{"compound": "SiO2 on (001) silicon", "system": "O atom (bonded to 2 Si at 1.63 to 1.67 Å with an angle of 135°; 2.4 Å from the defect's centre; 0.4 Å into the Si from the interface) at an O vacancy (charge 0; 1.4 Å into the amorphous SiO2 from the interface) in a stack", "method": "PBEsol ΔSCF on HSE06 geometries", "remark": "atoms' shifts narrowly missed their lab check; one small model of the interface; includes this model's interface dipole", "O 1s CLS vs. mean BE inside defect-free a-SiO2 [eV]": -1.43, "initial-state term of the O 1s XPS chemical shift, measured from the mean peak position within the amorphous SiO2 layer of the model without the defect [eV]": 0.03, "final-state contribution to the O 1s core-level shift relative to the mean line inside defect-free amorphous SiO2 [eV]": -1.46}
{"compound": "In-Ga-Zn oxide (amorphous, 1:2:1 metal atomic ratio)", "system": "O atom (of a hydroxyl; neighbours In at 2.17 Å (which has 6 O), In at 2.21 Å (6 O), In at 2.63 Å (5 O); H at 0.972 Å; 0.97 Å from the defect) at an O vacancy holding two H (charge +2; as one H on metal and a hydroxyl; the missing O was bonded to 2 In, 1 Ga and 1 Zn; nearest metals Zn at 2.0 Å, Ga at 2.1 Å, In at 2.5 Å, In at 2.9 Å and Ga at 3.2 Å)", "method": "HSE06 ΔSCF on r²SCAN geometries", "remark": "a learned potential made the glass; without the cell's charged background, about 0.2 eV higher per unit of positive charge", "O 1s XPS binding energy shift vs. the mean over O atoms in the defect-free film [eV]": 1.42}
{"compound": "bare Rh(111)", "system": "O atom (in H2O; bonded to 2 H, and to Rh of the surface) of reacted H2O2 (split into O (on Rh) and H2O (on Rh)), coverage 1.01 per nm²", "method": "r²SCAN ΔSCF on r²SCAN+rVV10 geometries", "remark": "not checked against measurements; other products may be lower", "O 1s binding energy plus the adsorbate-free surface's work function, minus the 1s binding energy of O bonded to H and O in gas-phase H2O2 [eV]": -2.58, "initial-state part of the O 1s shift (relative to O bonded to H and O in gaseous H2O2, after adding the adsorbate-free surface's work function) [eV]": 0.64, "final-state (screening) part of the O 1s shift (relative to O bonded to H and O in gaseous H2O2, after adding the adsorbate-free surface's work function) [eV]": -3.22}
{"compound": "diamond-cubic Ge", "system": "O–S defect pair (O_i–S_Ge), at the measured lattice, charge 0, atom: O with 2 Ge at 1.77 to 1.81 Å, part of the defect", "method": "r²SCAN ΔSCF", "remark": "such values missed their lab check; one k-point can split like atoms by about 0.3 eV", "O 1s core-level binding energy shift relative to interstitial O in charge state 0 [eV]": 0.30, "initial-state contribution to the O 1s core-level shift relative to interstitial O in charge state 0 [eV]": 0.32, "core-hole screening contribution to the O 1s binding-energy shift with respect to the oxygen interstitial with charge 0 [eV]": -0.02}
{"compound": "Si(100)-(2×1), with one H on each dimer atom", "system": "O atom (bonded to 2 Si of the surface) of reacted N2O (split into N2 (with no bond to the surface) and O (on Si)), coverage 0.85 per nm²", "method": "r²SCAN ΔSCF on r²SCAN+rVV10 geometries", "remark": "not checked against measurements; other products may be lower", "O 1s core-level shift with respect to N-bound O in gaseous N2O [eV]": -5.81, "ΔBE_initial(O 1s) vs. O bonded to N in N2O(g) [eV]": -2.46, "O 1s core-level shift minus its initial-state part, relative to O bonded to N in gas-phase N2O [eV]": -3.35}
{"compound": "In-Ga-Zn oxide (amorphous, 1:3:6 metal atomic ratio)", "system": "O atom (neighbours Zn at 1.82 Å (which has 4 O), Ga at 1.82 Å (4 O), Zn at 1.94 Å (4 O); 3.88 Å from the defect) at an O vacancy holding one H (charge -1; as H on metal; the missing O was bonded to 1 In, 2 Ga and 1 Zn; nearest metals Ga at 1.7 Å, Ga at 1.7 Å, Zn at 1.9 Å, In at 2.6 Å and Ga at 3.2 Å)", "method": "r²SCAN ΔSCF", "remark": "not checked against measurements; a learned potential made the glass; metals trap two of the electrons, and in HSE06 such forms are almost never as stable as charge +1; without the cell's charged background, about 0.2 eV higher per unit of positive charge", "O 1s XPS binding energy shift vs. the mean over O atoms in the defect-free film [eV]": -0.37}
{"compound": "amorphous Al2O3/amorphous SiO2 heterostructure", "system": "O atom (bonded to 1 H at 1.00 Å and 2 Al at 1.77 to 1.80 Å; bonded to the added H; 1.2 Å into the amorphous Al2O3 from the interface) at interstitial H (charge +1; 0.4 Å into the amorphous Al2O3 from the interface) in a stack", "method": "HSE06 ΔSCF", "remark": "atoms' shifts narrowly missed their lab check; one small model of the interface", "O 1s CLS vs. mean BE inside defect-free a-Al2O3 [eV]": 2.65}
{"compound": "bixbyite In2O3", "space_group": "Ia-3", "system": "C on O's site next to a vacancy of O, charge 0, atom: O with 4 In at 2.14 to 2.28 Å, 2.6 Å from the defect", "method": "r²SCAN ΔSCF", "remark": "such values missed their lab check", "O 1s core-level shift (CLS) referenced to the ideal bulk crystal [eV]": 0.52, "O 1s BE shift due to initial-state effects, relative to the perfect lattice [eV]": 0.66, "final-state relaxation contribution to the O 1s BE shift from the perfect-lattice value [eV]": -0.14}
{"compound": "clean AlN(10-10)", "system": "O atom (bonded to H and C, and to Al of the surface) of intact adsorbed MeOH, surface concentration Γ = 1.08 nm⁻²", "method": "r²SCAN ΔSCF on r²SCAN+rVV10 geometries", "remark": "not checked against measurements; at best metastable, as a reacted form is lower", "ΔBE(O 1s) vs. O bonded to H and C in MeOH(g) [eV]": 0.79, "initial-state part of the O 1s shift (relative to O bonded to H and C in gaseous MeOH) [eV]": 2.77, "final-state (screening) part of the O 1s shift (relative to O bonded to H and C in gaseous MeOH) [eV]": -1.98}
{"compound": "α-cristobalite SiO2 (101) with silanol number α_OH = 4.9 nm⁻² (single silanols)", "system": "O atom (in Cl2HMoO2; bonded to H and Mo; donating an H bond to O) of the adsorbed product of the step O-MoOCl3* + H2O → O-MoOCl2(OH)* + HCl (earlier: MoOCl4 binds at O-H and loses Cl as HCl), surface concentration Γ = 0.61 nm⁻²", "method": "PBEsol ΔSCF on r²SCAN+rVV10 geometries", "remark": "not checked against measurements; the product may have lower forms", "O 1s core-level shift with respect to Mo-bound O in gaseous MoOCl4 [eV]": -1.64}
{"compound": "α-Al2O3", "space_group": "No. 167", "system": "H–Ga defect pair (H_i–Ga_Al), charge +1, atom: O with 1 H at 1.00 Å, 3 Al at 1.91 to 2.17 Å and 1 Ga at 2.28 Å, 1.0 Å from the defect", "method": "r²SCAN ΔSCF", "remark": "such values missed their lab check", "O 1s core-level shift (CLS) referenced to the ideal bulk crystal [eV]": 2.38, "O 1s BE shift due to initial-state effects, relative to the perfect lattice [eV]": 2.28, "final-state relaxation contribution to the O 1s BE shift from the perfect-lattice value [eV]": 0.10}
{"compound": "Al2O3/Al0.25Ga0.75N(0001)", "system": "O atom (bonded to 3 Ga at 1.92 to 2.23 Å and 1 Al at 1.94 Å; 0.1 Å from the defect's centre; 1.4 Å into the Al0.25Ga0.75N from the interface at the Ga face (0001) of Al0.25Ga0.75N) at an N vacancy (charge +3; 1.5 Å into the Al0.25Ga0.75N from the interface at the Ga face (0001) of Al0.25Ga0.75N) in a stack", "method": "HSE06 ΔSCF", "remark": "atoms' shifts narrowly missed their lab check; one small model of the interface; the glass has partly ordered; includes a wider rearrangement of the stack; atoms move off their sites; not converged with the cell's size", "O 1s core-level shift (CLS) referenced to the same atom in the defect-free cell [eV]": 1.89}
{"compound": "bare GaAs(110)", "system": "O atom (bonded to C, and to Ga of the surface) of intact adsorbed acetic acid, coverage 0.74 per nm²", "method": "PBEsol ΔSCF on r²SCAN+rVV10 geometries", "remark": "not checked against measurements; less sure, as electrons probably drifted into a level that the hole pulls down", "O 1s core-level shift with respect to C-bound O in gaseous AcOH [eV]": -0.41}
{"compound": "wurtzite BeO", "system": "vacancy–vacancy defect pair (V_O–V_O), charge +2, atom: O with 5 Be at 1.65 to 2.06 Å, 2.6 Å from the defect", "method": "HSE06 ΔSCF on r²SCAN geometries", "remark": "such values missed their lab check", "O 1s core-level shift (CLS) referenced to the ideal bulk crystal [eV]": 1.19}
{"compound": "amorphous InGaZnO4 (cooled at 3 K/ps)", "system": "O atom (neighbours Zn at 2.10 Å (which has 4 O), In at 2.15 Å (6 O), In at 2.18 Å (6 O), In at 2.32 Å (6 O); 2.55 Å from the defect) at interstitial H (charge -1; as H on metal; nearest metals Zn at 1.8 Å, In at 2.0 Å, Zn at 2.1 Å, Ga at 3.1 Å and Ga at 3.4 Å)", "method": "LAK ΔSCF on r²SCAN geometries", "remark": "not checked against measurements; a learned potential made the glass; usually not the lowest form at this charge; includes a lasting rearrangement of the glass; without the cell's charged background, about 0.2 eV higher per unit of positive charge", "O 1s XPS binding energy shift vs. the mean over O atoms in the defect-free film [eV]": -0.78}
{"compound": "In-Ga-Zn oxide (amorphous, 4:1:1 metal atomic ratio)", "system": "O atom (of a hydroxyl; neighbours Ga at 1.90 Å (which has 4 O), Zn at 2.10 Å (5 O); H at 0.977 Å; 0.98 Å from the defect) at interstitial H (charge -1; as a hydroxyl; nearest metals Ga at 2.3 Å, In at 2.4 Å, In at 2.6 Å, Zn at 2.7 Å and In at 2.7 Å)", "method": "r²SCAN ΔSCF", "remark": "a learned potential made the glass; metals trap two of the electrons, and in HSE06 such forms are almost never as stable as charge +1; without the cell's charged background, about 0.2 eV higher per unit of positive charge", "O 1s XPS binding energy shift vs. the mean over O atoms in the defect-free film [eV]": 1.39}
{"compound": "In-Ga-Zn oxide (amorphous, 3:1:1 metal atomic ratio)", "system": "O atom (neighbours In at 2.07 Å (which has 5 O), In at 2.18 Å (6 O), In at 2.25 Å (6 O)), undefected host, quenched structure no. 4", "method": "HSE06 ΔSCF on r²SCAN geometries", "remark": "not checked against measurements; a learned potential made the glass", "O 1s XPS binding energy shift vs. the mean over O atoms in the defect-free film [eV]": -0.76}
{"compound": "m-HfO2(001) on a-SiO2", "system": "O atom (bonded to 2 Si at 1.69 to 1.70 Å and 1 Hf at 2.32 Å; 6.4 Å from the defect's centre; 0.6 Å into the amorphous SiO2 from the interface) at interstitial H (charge +1; 0.4 Å into the amorphous SiO2 from the interface) in a stack", "method": "PBEsol ΔSCF on HSE06 geometries", "remark": "atoms' shifts narrowly missed their lab check; one small model of the interface", "O 1s core-level shift (CLS) referenced to the same atom in the defect-free cell [eV]": 0.18, "O 1s chemical shift due to initial-state effects, relative to the same atom in the defect-free system [eV]": 0.18, "final-state (screening) contribution to the O 1s binding energy shift relative to the same atom in the defect-free structure [eV]": 0.00}
{"compound": "fluorinated monoclinic HfO2(-111) with a surface F density of 18.3 × 10¹⁴ cm⁻²", "system": "O atom (bonded to C, and to Hf of the surface) of intact adsorbed acetylacetone (enol), surface concentration Γ = 0.76 nm⁻²", "method": "HSE06 ΔSCF on r²SCAN+rVV10 geometries", "remark": "not checked against measurements; the surface is metastable, as it has a lower form; a bond of the surface opens", "O 1s core-electron binding energy (CEBE) shift referenced to O attached to C in an isolated Hacac molecule [eV]": 2.51}
{"compound": "In-Ga-Zn oxide (amorphous, 2:1:3 metal atomic ratio)", "system": "O atom (neighbours Zn at 1.95 Å (which has 4 O), Zn at 2.02 Å (4 O), In at 2.14 Å (5 O), In at 2.35 Å (5 O)), undefected host, quenched structure no. 2", "method": "r²SCAN ΔSCF", "remark": "not checked against measurements; a learned potential made the glass", "O 1s XPS binding energy shift vs. the mean over O atoms in the defect-free film [eV]": 0.34}
{"compound": "amorphous In-Ga-Zn oxide (In:Ga:Zn = 5:1:3)", "system": "O atom (neighbours In at 2.10 Å (which has 6 O), In at 2.11 Å (6 O), Zn at 2.20 Å (4 O), Zn at 2.22 Å (4 O); 2.58 Å from the defect) at interstitial H (charge -1; as H on metal; nearest metals Zn at 1.7 Å, Zn at 1.8 Å, Zn at 1.9 Å, In at 3.3 Å and In at 3.3 Å)", "method": "LAK ΔSCF on r²SCAN geometries", "remark": "not checked against measurements; a learned potential made the glass; usually not the lowest form at this charge; without the cell's charged background, about 0.2 eV higher per unit of positive charge", "O 1s XPS binding energy shift vs. the mean over O atoms in the defect-free film [eV]": -0.77}
{"compound": "a-HfO2 between two TiN(001) contacts (5.2 extra O/nm²)", "system": "O atom (bonded to 1 Al at 1.90 Å, 1 Ti at 1.92 Å and 1 Hf at 2.09 Å; bonded to the added Al; 1.5 Å into the amorphous HfO2 from the electrode's outer plane) at Al on N's site (0.7 Å outside the electrode's outer plane) in a stack", "method": "r²SCAN ΔSCF", "remark": "atoms' shifts narrowly missed their lab check; one small model of the interface; the stack has a lower, rebuilt form; includes a wider rearrangement of the stack; atoms move off their sites", "O 1s core-level shift (CLS) referenced to the same atom in the defect-free cell [eV]": 0.52}
{"compound": "Si3N4 with an overlayer of SiO2 (model 2)", "system": "O atom (bonded to 2 Si at 1.68 to 1.69 Å with an angle of 116°; 2.1 Å into the amorphous Si3N4 from the interface) in a stack", "method": "r²SCAN ΔSCF on HSE06 geometries", "remark": "atoms' shifts narrowly missed their lab check; one small model of the interface; includes this model's interface dipole", "O 1s core-level shift with respect to the mean binding energy in the a-SiO2 interior [eV]": -0.75}
{"compound": "amorphous In-Ga-O with In:Ga = 1:5", "system": "O atom (neighbours Ga at 1.86 Å (which has 4 O), Ga at 1.93 Å (4 O), Ga at 1.94 Å (4 O); 2.1 Å from the defect) at an O vacancy (charge +2; the missing O was bonded to 3 Ga; nearest metals Ga at 2.0 Å, Ga at 2.2 Å, Ga at 2.3 Å, Ga at 3.2 Å and Ga at 3.9 Å)", "method": "LAK ΔSCF on r²SCAN geometries", "remark": "not checked against measurements; a learned potential made the glass; without the cell's charged background, about 0.2 eV higher per unit of positive charge", "O 1s XPS binding energy shift vs. the mean over O atoms in the defect-free film [eV]": 0.93}
{"compound": "Al2O3 on In-terminated InAs(001)", "system": "O atom (bonded to 2 Al at 1.73 to 1.77 Å and 1 In at 2.35 Å; 1.3 Å into the amorphous Al2O3 from the interface) in a stack", "method": "HSE06 ΔSCF", "remark": "atoms' shifts narrowly missed their lab check; one small model of the interface", "O 1s core-level shift with respect to the mean binding energy in the a-Al2O3 interior [eV]": -0.25}
{"compound": "amorphous In-Ga-O with In:Ga = 3:1", "system": "O atom (of a hydroxyl; neighbours In at 2.14 Å (which has 5 O), In at 2.21 Å (5 O), In at 2.54 Å (6 O); H at 1.002 Å; 1.0 Å from the defect) at interstitial H (charge -1; as a hydroxyl; nearest metals In at 2.4 Å, In at 2.5 Å, In at 2.6 Å, Ga at 2.9 Å and In at 2.9 Å)", "method": "r²SCAN ΔSCF", "remark": "a learned potential made the glass; it may ionize in a larger cell; metals trap two of the electrons, and in HSE06 such forms are almost never as stable as charge +1; without the cell's charged background, about 0.2 eV higher per unit of positive charge", "O 1s XPS binding energy shift vs. the mean over O atoms in the defect-free film [eV]": 0.81}
{"compound": "bare Ta(110) surface", "system": "O atom (in CH3O; bonded to C, and to 3 Ta of the surface) of reacted MeOH (split into CH3O (on Ta) and H (on Ta)), surface concentration Γ = 0.81 nm⁻²", "method": "r²SCAN ΔSCF on r²SCAN+rVV10 geometries", "remark": "not checked against measurements; other products may be lower", "core-level O 1s binding-energy shift (relative to O bonded to H and C in gaseous MeOH, after adding the adsorbate-free surface's work function) [eV]": -1.76, "initial-state part of the O 1s shift (relative to O bonded to H and C in gaseous MeOH, after adding the adsorbate-free surface's work function) [eV]": 2.62, "final-state (screening) part of the O 1s shift (relative to O bonded to H and C in gaseous MeOH, after adding the adsorbate-free surface's work function) [eV]": -4.38}
{"compound": "amorphous Ga-Zn-O with Ga:Zn = 1:5", "system": "O atom (neighbours Zn at 1.92 Å (which has 3 O), Zn at 1.95 Å (4 O), Zn at 2.01 Å (4 O), Zn at 2.20 Å (4 O)), undefected host, quenched structure no. 2", "method": "HSE06 ΔSCF on r²SCAN geometries", "remark": "not checked against measurements; a learned potential made the glass", "O 1s XPS binding energy shift vs. the mean over O atoms in the defect-free film [eV]": 0.32}
{"compound": "In-Ga-Zn oxide (amorphous, 5:1:6 metal atomic ratio)", "system": "O atom (of a hydroxyl; neighbours Zn at 2.15 Å (which has 5 O), Zn at 2.20 Å (5 O), In at 2.25 Å (5 O), In at 2.61 Å (6 O); H at 0.998 Å; 1.0 Å from the defect) at interstitial H (charge -1; as a hydroxyl; nearest metals Zn at 2.3 Å, Zn at 2.3 Å, Zn at 2.5 Å, In at 2.6 Å and Ga at 2.7 Å)", "method": "LAK ΔSCF on r²SCAN geometries", "remark": "a learned potential made the glass; it may ionize in a larger cell; metals trap two of the electrons, and in HSE06 such forms are almost never as stable as charge +1; includes a lasting rearrangement of the glass; without the cell's charged background, about 0.2 eV higher per unit of positive charge", "O 1s XPS binding energy shift vs. the mean over O atoms in the defect-free film [eV]": 1.08}
{"compound": "amorphous Al2O3 on amorphous InGaZn4O7", "system": "O atom (bonded to 1 H at 0.98 Å and 2 Zn at 1.93 to 1.97 Å; bonded to the added H; 1.2 Å into the amorphous InGaZn4O7 from the interface) at Si on Zn's site with added H (charge +1; 2.6 Å into the amorphous InGaZn4O7 from the interface) in a stack", "method": "PBEsol ΔSCF on HSE06 geometries", "remark": "atoms' shifts narrowly missed their lab check; one small model of the interface; includes a wider rearrangement of the stack", "O 1s core-level shift (CLS) referenced to the same atom in the defect-free cell [eV]": 1.50, "O 1s chemical shift due to initial-state effects, relative to the same atom in the defect-free system [eV]": 0.72, "final-state (screening) contribution to the O 1s binding energy shift relative to the same atom in the defect-free structure [eV]": 0.78}
{"compound": "NH2- and NH-covered beta-phase Si3N4(0001) (6.0 and 6.0 per nm², respectively)", "system": "O atom (in O2; bonded to O) of reacted O3 (split into O2 (on Si) and H2NO (with NH2 from the slab, with no bond to the surface)), surface concentration Γ = 0.67 nm⁻²", "method": "HSE06 ΔSCF on r²SCAN+rVV10 geometries", "remark": "not checked against measurements; other products may be lower; less sure, as electrons probably drifted into a level that the hole pulls down", "core-level O 1s binding-energy shift (relative to O bonded to 2 O in gaseous O3) [eV]": -11.73}
{"compound": "amorphous Ga-Zn-O with Ga:Zn = 1:2", "system": "O atom (neighbours Ga at 1.93 Å (which has 4 O), Ga at 1.97 Å (4 O), Zn at 2.05 Å (4 O), Ga at 2.08 Å (4 O); 2.69 Å from the defect) at an O vacancy (charge +2; the missing O was bonded to 2 Ga and 2 Zn; nearest metals Ga at 2.1 Å, Zn at 2.4 Å, Zn at 2.8 Å, Ga at 3.0 Å and Zn at 3.4 Å)", "method": "HSE06 ΔSCF on r²SCAN geometries", "remark": "not checked against measurements; a learned potential made the glass; includes a lasting rearrangement of the glass; without the cell's charged background, about 0.2 eV higher per unit of positive charge", "O 1s XPS binding energy shift vs. the mean over O atoms in the defect-free film [eV]": 1.33}